At the r2SCAN level, Y at infinite dilution in tetragonal tantalum metal (space group P42/mnm, No. 136) shows an enthalpy of solution of Y substituting for Ta of 1.82 eV, a Ta-site substitutional solution enthalpy of Y at solute saturation of 1.82 eV and a ΔV per Y-for-Ta substitution of 7.7 Å³.